Simulation summary

DFT-PBEsol predicts that rhombohedral Sc₂C in No. 166 has an elastic Debye temperature of 472.8 K.
rVV10 gives monoclinic Au₂N₂C₂SO in No. 6 (under biaxial strain of +3% in the (001) plane, other dimensions fixed) a theoretical smallest direct gap of 1.822 eV.
DFT-HSE06 gives tetragonal ZnPd₅Al₄ in No. 123 a density of states within about 0.2 eV of the Fermi level of 0.267 states/eV per atom.
mBEEF predicts that rhombohedral ReB₂ in No. 166 has a density of states within about 0.2 eV of the Fermi level of 0.299 states/eV per atom.
GFN1-xTB (tight binding) predicts that tetragonal Ti₄Se₅ in No. 87 has a shear modulus (Hill average) of 14.61 GPa, a Young's modulus (Hill average) of 40.71 GPa, an elastic constant C11 of 99.00 GPa, an elastic constant C12 of 55.23 GPa, an elastic constant C13 of 32.79 GPa and an elastic constant C33 of 135.6 GPa.
DFT-PBEsol gives NaBaSF in P4/nmm (+3.6% uniaxial strain along [001]) a lowest optical phonon at the zone centre (negative if imaginary) of 66.82 cm⁻¹, a mean electronic relative permittivity of 3.796, a long-wavelength refractive index (mean over directions) of 1.948 and a birefringence (extraordinary less ordinary index) of -0.077.
DFT-HSE06 predicts that trigonal SrMg₂H₆ in No. 162 (under biaxial strain of -2.25% in the (112̄0) plane, other dimensions fixed) has a mean distance to the nearest neighbour of 1.973 Å, a shortest distance from Sr to its first shell of neighbours of 2.381 Å and a longest distance from Sr to its first shell of neighbours of 2.397 Å.
MS1 predicts that beta-BaZn₂P₂ has an energy of formation of -0.7 eV/atom.
PET-OMAD-S (machine-learned potential) gives orthorhombic Mg₃SnSe₄ in No. 65 (remark: without LO-TO splitting) a top optical phonon of 275 cm-1.
DFT-HSE06 gives cubic Lu₃Zr in No. 221 (using the Sc₃Zr cell parameters) a theoretical band gap of 0.0 eV.
MACE-MPA-0 (machine-learned potential) gives hexagonal ZrWS₄ in No. 187 (remark: doubtful: it includes the strain energy of another functional's geometry) an energy of formation of -1.0 eV/atom.
DFT-PBEsol predicts that orthorhombic LaCuGa in No. 44 (using the LaPdGa cell parameters) has a phonon-limited resistivity at 300 K of 65 μΩ cm.
DFT (LDA) predicts that tetragonal CdSc₂O₄ in No. 111 has a mean electron mass of 0.47 m_e.
MACE-MPA-0 (machine-learned potential) predicts that L10 CoPt in P4/mmm (+2.4% uniaxial strain along [110]) has an energy relative to the unstrained cell of 5.092 meV/atom and a uniaxial stress, positive in tension of 5.100 GPa.
DFT (LDA) predicts that monoclinic AlGa₃TiO₈ in No. 8 has a hole mass (harmonic mean over directions) of 2.979 m_e.
r²SCAN+D3(BJ) predicts that triclinic C₂INO in No. 2 (under an applied pressure of 4 GPa) has a volume of 16 Å³/atom.
vdW-DF2 predicts that CuNCO in Cmcm (remark: doubtful: it relaxed to a cell whose proportions differ from the given one's by over 8%) has a hole mass (harmonic mean over directions) of 1.274 m_e.
PET-MAD-S 1.6 (machine-learned potential) predicts that orthorhombic ordered Mg₀.₂₅Cd₀.₇₅Se₀.₂₅Te₀.₇₅ in No. 25 (uniaxial [010] strain of -2%) has an energy relative to the unstrained cell of 1.677 meV/atom and a uniaxial stress, positive in tension of -0.826 GPa.
DFT-r2SCAN predicts that rhombohedral GeC in No. 166 (under biaxial strain of +3% in the (101̄0) plane, other dimensions fixed) has a mean distance to the nearest neighbour of 1.803 Å, a shortest distance from Ge to its first shell of neighbours of 2.013 Å and a longest distance from Ge to its first shell of neighbours of 2.041 Å.
MACE-MPA-0 (machine-learned potential) gives orthorhombic MoNi₂ in No. 63 (remark: without LO-TO splitting) a top optical phonon of 237 cm-1.
HISS predicts that cubic Cu₃N has a theoretical band gap of 1.3 eV. In experiments on Cu3N (Pm-3m), the optical gap is 1.92 eV (anti-ReO3, UV-vis absorption).
r²SCAN+SOC predicts that tetragonal Hf₃LiAl₂ in No. 123 has a volume of 19 Å³/atom.
HSE03 gives trigonal SbSeBr in No. 156 a theoretical band gap of 1.3 eV. When SbSeBr (SbSI type, Pnma) is measured, the band gap is 1.84 eV.
DFT-r2SCAN predicts that rhombohedral BeHg₂Zn₂Te₅ in No. 160 has a hole mass (harmonic mean over directions) of 0.172 m_e.
DFT-HSE06 predicts that hexagonal ZrNbGaC in No. 187 has a volume of 15 Å³/atom.
DFT-PBEsol gives tetragonal Mg₅Y₃ in No. 139 an energy of formation of -0.1 eV/atom.
LC-ωPBE+SOC predicts that rhombohedral ordered Hg₀.₈Zn₀.₂Se₀.₄Te₀.₆ in No. 160 (-3% (112̄0) biaxial strain) has a volume of 29 Å³/atom.
DFT-HSE06 gives Sb4Te4SeS3 in P1 (remark: doubtful: the cells may differ in a second way, such as a distortion that only some of them made, so their differences needn't come from the stated change) a volume of 32 Å³/atom.
DFT (LDA) predicts that Nb4TeSe in Imma has an energy of formation of -0.4 eV/atom.
PET-OMAD-S (machine-learned potential) gives tetragonal Mg₂AgGaTe₄ in No. 121 (uniaxial [001] strain of +1.5%) (remark: without LO-TO splitting) a top optical phonon of 259 cm-1.
BEEF-vdW gives tetragonal Rb₂AuBr in No. 123 a bulk modulus of 12 GPa.
PET-OMAD-S (machine-learned potential) gives tetragonal Ti₃Cu₂ in No. 139 (under an applied pressure of 8 GPa) a lowest optical phonon at the zone centre (negative if imaginary) of 160.0 cm⁻¹.